DFT results

C on O's site next to Ga on Si's site in alpha-quartz SiO2 [P3221] (charge -1, spin 1, about C1 symmetry, nucleus: C with 1 Si at 1.77 Å and 1 Ga at 1.89 Å, part of the defect and with the most spin) was studied in r²SCAN on HSE06 geometries, where its site spin magnetisation (Voronoi-cell integration) equals 1.706 electrons.

The W_Hf defect in baddeleyite-type hafnia (charge -2, spin 1, about C1 symmetry, nucleus: W with 6 O at 2.03 to 2.36 Å, part of the defect and with the most spin) was studied in DD-PBE0 on HSE06 geometries (remark: this charge is never the stable one), where its site spin magnetisation (Voronoi-cell integration) equals 1.544 electrons.

W on Si's site in 4H-SiC [P63mc] (4H polytype, charge +1, spin 1/2, on the quasi-cubic site of Si, about Cs symmetry, nucleus: W with 4 C at 1.98 to 2.01 Å, part of the defect and with the most spin) was studied in PBEsol on HSE06 geometries, where its site spin magnetisation (Voronoi-cell integration) equals 0.614 electrons.

Within r²SCAN on HSE06 geometries, the (Zn_Si–Al_Si) defect complex in silicon-I (charge 0, spin 1/2, about Cs symmetry, nucleus: Si with 3 Si at 2.32 to 2.37 Å and 1 Zn at 2.39 Å, with the most spin, mean of 2 alike) (remark: the cell is far too small for this state) is found to have a site spin magnetisation (Voronoi-cell integration) of 0.095 electrons.

Interstitial Ge in diamond-cubic Ge [Fd-3m] (at the measured lattice, charge +1, spin 1/2, about Cs symmetry, nucleus: Ge with 4 Ge at 2.44 to 2.45 Å, 5.68 Å from the atom with the most spin, mean of 2 alike) was studied in r²SCAN on HSE06 geometries (remark: this charge is never the stable one), where its site spin magnetisation (Voronoi-cell integration) equals 0.024 electrons.

The (Va_N–Mg_Si) defect complex in β-silicon nitride (charge 0, spin 1/2, on the N site with 3 Si at a mean 1.73 Å, about Cs symmetry, nucleus: Si with 4 N at 1.72 to 1.76 Å, 4.75 Å from the atom with the most spin, mean of 2 alike) was studied in hybrid DFT (HSE06) (remark: this charge is never the stable one), where its site spin magnetisation (Voronoi-cell integration) equals 0.003 electrons, its local s-channel spin population (PAW-sphere projection) equals 0.001 electrons, its p-orbital spin population in the atom's PAW sphere equals 0.001 electrons and its integrated d spin density inside the atomic PAW sphere equals 0.001 electrons.

The (Hᵢ–P_Si) defect complex in sinoite (disilicon dinitride oxide) (charge -1, spin 1/2, about C1 symmetry, nucleus: Si with 3 N at 1.64 to 1.75 Å and 1 O at 1.65 Å, 4.1 Å from the atom with the most spin) was studied in hybrid DFT (HSE06) (remark: this charge is never the stable one), where its site spin magnetisation (Voronoi-cell integration) equals 0.008 electrons, its local s-channel spin population (PAW-sphere projection) equals 0.001 electrons, its p-orbital spin population in the atom's PAW sphere equals 0.003 electrons and its integrated d spin density inside the atomic PAW sphere equals 0.002 electrons.

Within PBEsol on HSE06 geometries, the Ga_As defect in cubic gallium(III) arsenide (charge -1, spin 1/2, about C3v symmetry, nucleus: Ga with 4 Ga at 2.38 to 2.55 Å, part of the defect and with the most spin) is found to have a site spin magnetisation (Voronoi-cell integration) of 0.182 electrons.

Within DD-PBE0 on HSE06 geometries, the La_Hf defect in ordered Hf₀.₅Zr₀.₅O₂ [#7] (polar orthorhombic phase, Hf and Zr in alternate (001) planes, charge +2, spin 3/2, about C1 symmetry, nucleus: La with 8 O at 2.29 to 2.95 Å, part of the defect, 4.66 Å from the atom with the most spin) (remark: a lower, rearranged state exists; the defect's images may have set the spin's place) is found to have a site spin magnetisation (Voronoi-cell integration) of 0.043 electrons.